Simulation summary

At the r2SCAN+rVV10 level, manganous sulfate in Cmcm (opposite spins on successive (001) layers) (remark: doubtful: it includes the strain energy of another functional's geometry) shows a total energy relative to the ferromagnetically initialized calculation of -10.69 meV per Mn atom.

At the DFT (PBE) level, manganese(IV) oxide in Pa-3 (nonmagnetic calculation) (remark: doubtful: it includes the strain energy of another functional's geometry) shows a total energy relative to the ferromagnetically initialized calculation of 671.0 meV per Mn atom.